With PBEsol on HSE06 geometries, we obtain for the point defect Fe_{i} in 4H-SiC (4H polytype, charge 0, spin 1, about C3v symmetry, nucleus: Si with 4 C at 1.84 to 1.88 Å, 3.67 Å from the atom with the most spin) (remark: the isotropic part lacks core polarization) an isotropic ²⁹Si hyperfine coupling a of 6.84 MHz and an axial ²⁹Si hyperfine coupling b (A∥ = a + 2b) of -0.09 MHz. Calculations on a nearest-neighbor F_{O}–F_{O} pair in low quartz (SiO2) (charge +1, spin 1/2, about C1 symmetry, nucleus: Si with 3 O at 1.59 to 1.60 Å, with the most spin) with r2SCAN on HSE06 geometries (remark: this charge is never the stable one; the isotropic part lacks core polarization) yield an isotropic ²⁹Si hyperfine coupling a of -534 MHz and an axial ²⁹Si hyperfine coupling b (A∥ = a + 2b) of -35.7 MHz. Calculations on a nearest-neighbor As_{Si}–N_{i} pair in c-Si (charge +1, spin 1/2, about C1 symmetry, nucleus: Si with 1 N at 1.74 Å, 2 Si at 2.33 to 2.46 Å and 1 As at 2.40 Å, 2.98 Å from the atom with the most spin) with PBEsol on HSE06 geometries (remark: this charge is never the stable one; the isotropic part lacks core polarization) yield an isotropic ²⁹Si hyperfine coupling a of -82.7 MHz and an axial ²⁹Si hyperfine coupling b (A∥ = a + 2b) of -0.88 MHz. With r2SCAN on HSE06 geometries, we obtain for Ge on N's site in beta-Si3N4 (P63/m) (charge -2, spin 1/2, on the N site with 3 Si at a mean 1.74 Å, about Cs symmetry, nucleus: Si with 3 N at 1.77 to 1.83 Å and 1 Ge at 2.19 Å, with the most spin) (remark: this charge is never the stable one; the isotropic part lacks core polarization) an isotropic ²⁹Si hyperfine coupling a of -360 MHz and an axial ²⁹Si hyperfine coupling b (A∥ = a + 2b) of -28.9 MHz. With DD-PBE0 on HSE06 geometries, we obtain for Cu on Si's site in Si2N2O (Cmc21) (charge -2, spin 1/2, about C1 symmetry, nucleus: Si with 1 O at 1.63 Å and 3 N at 1.65 to 1.74 Å, 2.98 Å from the atom with the most spin) (remark: the isotropic part lacks core polarization) an isotropic ²⁹Si hyperfine coupling a of 5.22 MHz and an axial ²⁹Si hyperfine coupling b (A∥ = a + 2b) of 0.45 MHz. With DD-PBE0 on HSE06 geometries, we obtain for a nearest-neighbor P_{Si}–H_{i} pair in zinc blende Si0.5Ge0.5 (an ordered alloy, charge +1, spin 1/2, about C3v symmetry, nucleus: Si with 4 Ge at 2.39 to 2.40 Å, 5.79 Å from the atom with the most spin, mean of 3 alike) (remark: this charge is never the stable one; the isotropic part lacks core polarization) an isotropic ²⁹Si hyperfine coupling a of -23.2 MHz and an axial ²⁹Si hyperfine coupling b (A∥ = a + 2b) of -2.25 MHz.